compound  symmetry  case  functional  remark  result
monoclinic BiSbTe3  #10  Ta at the Bi position, chemically ordered alloy, elemental reservoirs (Δμi = 0 for all species)  rev-vdW-DF2 with HSE06 band edges  an unsure finite-size correction; not checked against measurements  defect formation energy at mid-gap 0.69 eV; stable charge state q at midgap EF 2 e
alpha-Ge  -  Cr interstitial, atoms exchanged with reservoirs of the pure elements  rev-vdW-DF2 with HSE06 band edges  an unsure finite-size correction; a lower state may be missing; not checked against measurements  defect formation energy at mid-gap 2.54 eV; stable charge state q at midgap EF 1 e
tetragonal SnO  -  Cl interstitial, atoms exchanged with reservoirs of the pure elements  r2SCAN+rVV10 with HSE06 band edges  an unsure finite-size correction; a lower state may be missing; not converged with the cell's size; not checked against measurements  defect formation energy at mid-gap 0.16 eV; stable charge state q at midgap EF 1 e
monoclinic WO3  #14  B interstitial, atoms exchanged with reservoirs of the pure elements  rev-vdW-DF2 with HSE06 band edges  a lower state may be missing; not checked against measurements  defect formation energy at mid-gap -5.69 eV; stable charge state q at midgap EF 3 e
GeSi3  P-4m2  W on Ge's site, an ordered alloy, with the pure elements as reservoirs  rev-vdW-DF2 with HSE06 band edges  not checked against measurements  defect formation energy at mid-gap 3.64 eV; stable charge state q at midgap EF 0.00 e
wurtzite InN  #186  Fe at the In position, atoms exchanged with reservoirs of the pure elements  r2SCAN with HSE06 band edges  an unsure finite-size correction; not checked against measurements  defect formation energy at mid-gap 0.45 eV; stable charge state q at midgap EF 1 e
cubic C  #227  substitutional Bi, atoms exchanged with reservoirs of the pure elements  r2SCAN with HSE06 band edges  not converged with the cell's size; not checked against measurements  defect formation energy at mid-gap 18.91 eV; stable charge state q at midgap EF 1 e
zinc-blende CdTe  -  Sn at the Te position, atoms exchanged with reservoirs of the pure elements  rev-vdW-DF2 with HSE06 band edges  not checked against measurements  defect formation energy at mid-gap 2.63 eV; stable charge state q at midgap EF 0.00 e
hexagonal GaN  -  Sn at the Ga position, atoms exchanged with reservoirs of the pure elements  r2SCAN with HSE06 band edges  not checked against measurements  defect formation energy at mid-gap 1.53 eV; stable charge state q at midgap EF 1 e
tellurantimony (Sb2Te3)  -  W at the Sb position, atoms exchanged with reservoirs of the pure elements  r2SCAN+rVV10 with HSE06 band edges  an unsure finite-size correction; not checked against measurements  defect formation energy at mid-gap 1.47 eV; stable charge state q at midgap EF 0.00 e
zinc-blende InP  -  C at the In position, atoms exchanged with reservoirs of the pure elements  r2SCAN+rVV10 with HSE06 band edges  not checked against measurements  defect formation energy at mid-gap 4.82 eV; stable charge state q at midgap EF 1 e
PbZrO3  Pbam  Sn on Pb's site, on the 4g site with 4 O neighbours at a mean 2.50 Å, with the pure elements as reservoirs  HSE06  not checked against measurements  defect formation energy at mid-gap 0.12 eV; stable charge state q at midgap EF 0.00 e; energy of formation for net charge +2 with the electron chemical potential at the VBM -2.67 eV; energy of formation for net charge 0 with the electron chemical potential at the VBM 0.12 eV; energy of formation for net charge -2 with the electron chemical potential at the VBM 7.65 eV
MgAl2O4 spinel  Fd-3m  interstitial F, with the pure elements as reservoirs  r2SCAN with HSE06 band edges  a lower state may be missing; not checked against measurements  defect formation energy at mid-gap 0.27 eV; stable charge state q at midgap EF -1 e
monoclinic Al7BN8  #8  S at the N position, ordered alloy, lattice site 2a, coordination shell B ×1, Al ×3 at avg. 1.83 Å, μi = μi(pure element)  r2SCAN with HSE06 band edges  a lower state may be missing; not converged with the cell's size; not checked against measurements  defect formation energy at mid-gap 1.89 eV; stable charge state q at midgap EF 1 e
rutile TiO2  #136  B at the O position, atoms exchanged with reservoirs of the pure elements  HSE06  an unsure finite-size correction; not checked against measurements  defect formation energy at mid-gap -3.52 eV; stable charge state q at midgap EF 5 e; energy of formation for net charge +5 with the electron chemical potential at the VBM -12.04 eV
hexagonal La2O3  -  Na interstitial, atoms exchanged with reservoirs of the pure elements  rev-vdW-DF2 with HSE06 band edges  a lower state may be missing; not checked against measurements  defect formation energy at mid-gap 0.78 eV; stable charge state q at midgap EF 1 e
3C-SiC  F-43m  Cl on C's site, with the pure elements as reservoirs  rev-vdW-DF2 with HSE06 band edges  not converged with the cell's size; an unsure finite-size correction; not checked against measurements  defect formation energy at mid-gap 3.19 eV; stable charge state q at midgap EF 3 e
h-BN  -  Se at the N position, atoms exchanged with reservoirs of the pure elements  r2SCAN+rVV10 with HSE06 band edges  not converged with the cell's size; not checked against measurements  defect formation energy at mid-gap 6.36 eV; stable charge state q at midgap EF 1 e
monoclinic InAl7N8  #8  Hf at the Al position, ordered alloy, 4-fold N-coordinated 4b site, mean host bond length 1.89 Å, pure-element chemical potentials  HSE06  a lower state may be missing; a hybrid suits this metal reservoir poorly; not checked against measurements  defect formation energy at mid-gap 0.13 eV; stable charge state q at midgap EF 1 e; energy of formation for net charge +1 with the electron chemical potential at the VBM -2.14 eV; energy of formation for net charge 0 with the electron chemical potential at the VBM 2.24 eV
β-MoSi2  #180  Te at the Si position, atoms exchanged with reservoirs of the pure elements  r2SCAN with HSE06 band edges  an unsure finite-size correction; not checked against measurements  defect formation energy at mid-gap 4.39 eV; stable charge state q at midgap EF 2 e
ceria (CeO2)  -  Mo interstitial, atoms exchanged with reservoirs of the pure elements  r2SCAN with HSE06 band edges  a lower state may be missing; not checked against measurements  defect formation energy at mid-gap -0.88 eV; stable charge state q at midgap EF 2 e
orthorhombic HfZrO4  #65  Si at the Hf position, atoms exchanged with reservoirs of the pure elements  HSE06  a hybrid suits this metal reservoir poorly; not checked against measurements  defect formation energy at mid-gap 4.52 eV; stable charge state q at midgap EF 0.00 e; energy of formation for net charge 0 with the electron chemical potential at the VBM 4.52 eV; energy of formation for net charge -2 with the electron chemical potential at the VBM 14.47 eV
monoclinic HfO2  #14  As at the O position, 4e Wyckoff site, 3 Hf + 1 O neighbours, mean distance 2.19 Å, chemical potentials set to the elemental phases  rev-vdW-DF2 with HSE06 band edges  not checked against measurements  defect formation energy at mid-gap 8.37 eV; stable charge state q at midgap EF 1 e
zinc-blende CdS  #216  H at the S position, atoms exchanged with reservoirs of the pure elements  HSE06  not checked against measurements  defect formation energy at mid-gap 2.19 eV; stable charge state q at midgap EF 1 e; energy of formation for net charge +1 with the electron chemical potential at the VBM 1.14 eV